First-principles data

Al₂TlAsS₂(001) surface (No. 115); HSE06, with the vacuum from r2SCAN+rVV10; ionisation energy by HSE06: 4.20 eV; electron affinity by HSE06 at the most stable face: 2.36 eV
Nb₃Zr₂Mg₂B₁₂ (No. 166); r2SCAN; formation energy: -0.7 eV/atom
Lu₉Na₅K₄O₁₈ (No. 164); r2SCAN; calculated band gap: 4.4 eV
1T-LiTiS2 (P-3m1); PBE; magnetic moment: 0.0 μB/atom